Simulation summary

When a C atom (in a molecule with no bond to the surface; bonded to 2 H, N and C) of intact adsorbed BuNH2 on α-cristobalite SiO2(101) with 4.9 single silanols per nm² (coverage 0.61 per nm²) is calculated with HSE06 ΔSCF on r²SCAN+rVV10 geometries (remark: its lab check passed, but had no case like this), the C 1s BE (vs. E_vac of the adsorbate-free surface, one-point calibration to experiment) is 291.35 eV.

When a C atom (in C9H24HfN3; bonded to 3 H and N; one of 3 alike) of the adsorbed product of the step Hf(NEtMe)4 → Hf(NEtMe)3* + NEtMe* on bare, unpassivated (0001) surface of the α polymorph of Al2O3 (surface coverage 0.73 nm⁻²) is calculated with r²SCAN ΔSCF on r²SCAN+rVV10 geometries (remark: its lab check passed, but had no case like this; the product may have lower forms), the C 1s BE (vs. E_vac of the adsorbate-free surface, one-point calibration to experiment) is 290.41 eV.

We ran r²SCAN ΔSCF on r²SCAN+rVV10 geometries on a C atom (bonded to 2 O and C) of intact adsorbed acetic acid on clean Ru(0001) (surface coverage 0.99 nm⁻²) and found that its E_B(C 1s) (E_F = 0, calibrated to one experimental line) is 287.62 eV.

We ran PBEsol ΔSCF on r²SCAN+rVV10 geometries on a C atom (in C7H7O; bonded to H and 2 C; one of 5 alike) of reacted benzaldehyde (turned into C7H7O (with H from the slab, on Si)) on silicon (100) surface in the 2×1 reconstruction with one hydrogen atom bonded to each dimer atom (surface coverage 0.85 nm⁻²) (remark: its lab check passed, but had no case like this; other products may be lower) and found that its C 1s BE (vs. E_vac of the adsorbate-free surface, one-point calibration to experiment) is 289.14 eV.

We ran PBEsol ΔSCF on r²SCAN+rVV10 geometries on a C atom (bonded to 2 O and C) of intact adsorbed tBuCOOH on (110) surface of molybdenum with a 2×1 superstructure of oxygen in threefold hollows at half-monolayer coverage (surface coverage 0.89 nm⁻²) (remark: its lab check passed, but had no case like this) and found that its E_B(C 1s) (E_F = 0, calibrated to one experimental line) is 287.45 eV.

When a C atom (bonded to 3 H and C; one of 3 alike) of intact adsorbed GaEt3 on amorphous HfO2 with a surface OH density of 6.7 nm⁻² (surface coverage 0.84 nm⁻²) is calculated with PBEsol ΔSCF on r²SCAN+rVV10 geometries (remark: its lab check passed, but had no case like this; one small patch, and a learned potential made the glass), the C 1s BE (vs. E_vac of the adsorbate-free surface, one-point calibration to experiment) is 288.81 eV.